First-principles data

CaCl2-type CaBr₂ [Pnnm] | DFT (PBEsol) | lowest optical phonon at the zone centre (negative if imaginary): 36.72 cm⁻¹ | mean electronic relative permittivity: 3.316 | long-wavelength refractive index (mean over directions): 1.821